r2SCAN+rVV10 with HSE06 band edges predicts that Fm-3m Cu(110) on P-6m2 InSe(0001), fit 2 (remark: this method failed a lab check: a barrier's change between two metals on one substrate) has an n-type barrier height of -0.232 eV and a p-type barrier height of 1.33 eV.